First-principles data

Cs3CaGe2Cl9 (P-3m1)
functional: r2SCAN+rVV10
electron effective mass in the ab plane: 0.59 m_e
electron effective mass along the c axis: 1.1 m_e

C₄H₁₀N₄O₆ (P2₁/c, #14)
functional: r2SCAN+rVV10
electron effective mass at 2° from the a axis: 3.9 m_e
electron effective mass at 2° from the normal to the ab plane: 32 m_e

C12H13NO2 (P21)
functional: r2SCAN+rVV10
electron m* (∥ b): 0.94 m_e
electron mass parallel to the a-axis: 3.5 m_e

H1 I3 Li1 (P-1, #2)
functional: r2SCAN+rVV10
electron m* at 3° relative to [110]: 2.1 m_e
electron m* at 12° relative to [1−10]: 4.0 m_e
electron effective mass at 3° from the normal to the ab plane: 36 m_e